DFT results

With r2SCAN, we obtain for VAl3 [I4/mmm] (D022 structure, in shear on (001) along [110], other stresses relaxed) (remark: run without spin, though a magnetic state lies lower at the highest stress) a length of the most stretched V–Al bond at 0% shear strain of 2.782 Å, a length of the most stretched V–Al bond at 1.4% shear strain of 2.798 Å, a length of the most stretched V–Al bond at 3.5% shear strain of 2.823 Å, a length of the most stretched V–Al bond at 7% shear strain of 2.868 Å, a length of the most stretched V–Al bond at 10.5% shear strain of 2.918 Å and a length of the most stretched V–Al bond at 14% shear strain of 2.970 Å.